- trigonal NbTaCN (P3m1), (11-20) surface plane, d_slab = 8.9 Å: PBEsol E_vac − EF 4.26 eV
- HfZrMoZn (F-43m), (110) surface, 4.7 Å film: HSE06 E_vac − EF 4.08 eV